ZrSiO4 in I41/amd, Zn substituting for Zr, 1 in 6 | DFT-PBEsol (remark: doubtful: the moment doesn't fit the electron count, so bands are partly filled on this k-mesh) | total magnetic moment per cell 1.69 μ_B | largest local magnetic moment (spin contribution) 0.144 μ_B
rhombohedral O3 Ti1 V1 in R3c, neutral Ti vacancy (Vac_{Ti}), 40-atom host supercell | DFT (r2SCAN) | total magnetic moment per cell 1.998 μ_B | largest local magnetic moment (spin contribution) 2.138 μ_B
orthorhombic LaGaO3 in Pnma, substitutional Cu on the Ga site (Cu_{Ga}), 1 out of 8 | DFT-PBEsol | total magnetic moment per cell 2 μ_B | largest local magnetic moment (spin contribution) 0.909 μ_B
rhombohedral As5 In6 P1 in R3, substitutional O on the As site (O_{As}) (site 2 of 3), 1 out of 20 | DFT (LDA) (remark: doubtful) | total magnetic moment per cell 0.005 μ_B | largest local magnetic moment (spin contribution) 0.000 μ_B
cubic Al1 Nb1 O6 Pb2 in Fm-3m, substitutional Bi on the Pb site (Bi_{Pb}), 1 out of 8 | DFT (r2SCAN) | total magnetic moment per cell 1 μ_B | largest local magnetic moment (spin contribution) 0.435 μ_B
wurtzite-stannite Cu2ZnGeS4, substitutional W on the Ge site (W_{Ge}), 1 out of 4 | DFT-PBEsol | total magnetic moment per cell 1.952 μ_B | largest local magnetic moment (spin contribution) 0.949 μ_B
rhombohedral Al2 Fe1 La1 O6 in R3, neutral Fe-on-Al antisite (Fe_{Al}) (site 2 of 2), 40-atom host supercell | optB88-vdW (remark: not the ground state) | total magnetic moment per cell 21 μ_B | largest local magnetic moment (spin contribution) 3.912 μ_B
PBr5 in Pbcm, neutral Br vacancy (site 1 of 4), 48-atom cell | TM | total magnetic moment per cell 1.009 μ_B | largest local magnetic moment (spin contribution) 0.159 μ_B
orthorhombic Al1 Mn1 S4 Sc1 in Imma, neutral Sc-on-Mn antisite (Sc_{Mn}), 28-atom host supercell | SCAN+rVV10 (remark: doubtful: the moment doesn't fit the electron count, so bands are partly filled on this k-mesh) | total magnetic moment per cell 4.801 μ_B | largest local magnetic moment (spin contribution) 4.378 μ_B
CaTa2O6 in C2/m, neutral Ca vacancy, 36-atom cell | r2SCAN+rVV10 | total magnetic moment per cell 2 μ_B | largest local magnetic moment (spin contribution) 0.572 μ_B
ZrTeS4, Nb substituting for Te in a sheet, 1 in 6 | HLE16 | total magnetic moment per cell 1 μ_B | largest local magnetic moment (spin contribution) 0.899 μ_B
trigonal ordered Zr0.5Ti0.5SnSe4 in P3m1, neutral Sn vacancy (V_{Sn}) (site 2 of 2), 48-atom host supercell | r2SCAN+D3(BJ)-ATM (remark: doubtful: the moment doesn't fit the electron count, so bands are partly filled on this k-mesh) | total magnetic moment per cell 3.779 μ_B | largest local magnetic moment (spin contribution) 0.477 μ_B
Rb2PdP2 in Cmcm, neutral P interstitial, 30-atom cell | LAK | total magnetic moment per cell 1 μ_B | largest local magnetic moment (spin contribution) 0.197 μ_B
monoclinic Au1 Cs1 Se2 Zn1 in C2/m, neutral Cs vacancy (V_{Cs}), 30-atom host supercell | DFT (LDA) (remark: doubtful) | total magnetic moment per cell 0.001 μ_B | largest local magnetic moment (spin contribution) 0.000 μ_B
Sr2GeO4 in Ama2, La substituting for Sr (15-fold site), 1 in 8 | optB86b-vdW | total magnetic moment per cell 1 μ_B | largest local magnetic moment (spin contribution) 0.187 μ_B
post-perovskite MgGeO3 in Cmcm, Au substituting for Ge, 1 in 6 | DFT-PBEsol (remark: doubtful: the moment doesn't fit the electron count, so bands are partly filled on this k-mesh) | total magnetic moment per cell 0.875 μ_B | largest local magnetic moment (spin contribution) 0.324 μ_B